ordered InP0.5As0.5 [P4/mmm]
functional: GGA-PBEsol
bulk modulus B_0: 78 GPa

Ba3O10SrTi4 [I4/mmm]
functional: r2SCAN meta-GGA
bulk modulus B_0: 104 GPa

Cd6S4SeTe [P3m1]
functional: PET-OMat-S (machine-learned potential)
bulk modulus B_0: 47 GPa

As3LiO8 [C2/m]
functional: GGA-PBEsol
bulk modulus B_0: 39 GPa

BaBrSbSr [R3m]
functional: r2SCAN meta-GGA
bulk modulus B_0: 23 GPa

Co7Zr [P-6m2], in the TiCo7 lattice
functional: GGA-PBEsol
bulk modulus B_0: 270 GPa

Cr7Ga [I4/mmm]
functional: MACE-MPA-0 (machine-learned potential)
bulk modulus B_0: 191 GPa

rock-salt cesium hydride [Fm-3m]
functional: PBEsol+D3(BJ)
bulk modulus B_0: 12 GPa
measured: bulk modulus 8 GPa (NaCl structure)

In4GaAs5 [I-4]
functional: GGA-PBEsol
bulk modulus B_0: 58 GPa

PdPtTi10 [C2/m]
functional: GGA-PBEsol
bulk modulus B_0: 138 GPa

AuNaTe2 [C2/m]
functional: MACE-MPA-0 (machine-learned potential)
remark: doubtful: it relaxed to a cell whose proportions differ from the given one's by over 8%
bulk modulus B_0: 21 GPa

AgCuF6 [R-3]
functional: SevenNet-l3i5 (machine-learned potential)
bulk modulus B_0: 25 GPa

defect zinc-blende P4Si3
functional: PET-OMat-S (machine-learned potential)
bulk modulus B_0: 71 GPa

BaCoF6 [R-3m]
functional: PET-OMat-S (machine-learned potential)
bulk modulus B_0: 46 GPa

CaIn [Pm-3m]
functional: HSE12s+SOC
bulk modulus B_0: 35 GPa

BiNaO6Zr2 [C2/m]
functional: MACE-MPA-0 (machine-learned potential)
bulk modulus B_0: 55 GPa

Al4Co2Cu [R-3m]
functional: MACE-MPA-0 (machine-learned potential)
bulk modulus B_0: 143 GPa

zinc-blende cadmium sulphide [F-43m]
functional: r2SCAN meta-GGA
bulk modulus B_0: 61 GPa
measured: CdS (P63mc): bulk modulus 59 GPa

Fe7Mn3Ni3Pd [P4mm]
functional: GGA-PBEsol
remark: doubtful
bulk modulus B_0: 206 GPa

Ag2Ga3Sr [P6/mmm]
functional: GGA-PBEsol
bulk modulus B_0: 69 GPa

Co4FeMn3 [P4/mmm]
functional: MEAM (force field)
bulk modulus B_0: 185 GPa

Al2Fe2Si [P-3m1]
functional: GGA-PBEsol
bulk modulus B_0: 170 GPa

Hg3Se2Te2Zn [R3m], in the Cd3ZnSe2Te2 lattice
functional: GGA-PBEsol
bulk modulus B_0: 52 GPa

Mn4Co2GaSi [P-4m2]
functional: PET-OMat-S (machine-learned potential)
bulk modulus B_0: 185 GPa